Computed values

Calculations on a shorted capacitor of polar (Pca21) HfO2 (001) between Ti-ended TiN(111) electrodes (6 cation planes thick, rock-salt TiN strained to fit the film, abrupt single-domain model, polarization counted from cubic fluorite) with r2SCAN+rVV10 (remark: not checked against measurements; the film is so thin that its interfaces distort its middle) yield an out-of-plane polarization in the film's middle as a share of the bulk's of 101 %.
Calculations on a polar tetragonal (P4mm) BaTiO₃(001) slab between the (001) faces of two short-circuited platinum electrodes (17 cation planes thick, ending in BaO, fcc Pt strained to fit the film, abrupt single-domain model) with r2SCAN+rVV10 (remark: not checked against measurements) yield an out-of-plane polarization in the film's middle as a share of the bulk's of 111 %.
Calculations on a shorted capacitor of wurtzite GaN (0001) between Ta-ended TaC(111) electrodes (8 cation planes thick, rock-salt TaC strained to fit the film, single domain) with r2SCAN+rVV10 (remark: not checked against measurements; an interface reacted; a band edge is near the Fermi level in r2SCAN+rVV10, so carriers may spill into the film) yield an out-of-plane polarization in the film's middle as a share of the bulk's of 99 %.
With r2SCAN+rVV10, we obtain for a shorted metal-ferroelectric-metal structure of Pca2_1 HfO₂(001) with N-terminated TaN(111) as top and bottom electrodes (8 cation planes thick, rock-salt TaN strained to fit the film, abrupt single-domain model, polarization counted from cubic fluorite) (remark: not checked against measurements; an electrode reconstructed) an out-of-plane polarization in the film's middle as a share of the bulk's of 133 %.